## SiO$_2$(101) (α-cristobalite, single SiOH: 4.9 nm⁻²), O atom (in C2H6GaO3; bonded to H and O; accepting 2 H bonds from O, donating an H bond to O) of the adsorbed product of the step O-GaMe2* + O3 → O-GaMe(CH2-OOOH)* (earlier: GaMe3 binds at O-H and loses Me as CH4), at a coverage of 0.61/nm²
HSE06 ΔSCF on r2SCAN+rVV10 geometries results
remark: its lab check passed, but had no case like this; the product may have lower forms
core-level O 1s binding energy (from the vacuum level of the adsorbate-free surface, calibrated to one measured line): 538.90 eV
core-level O 1s binding-energy shift (relative to the substrate's own line): 0.94 eV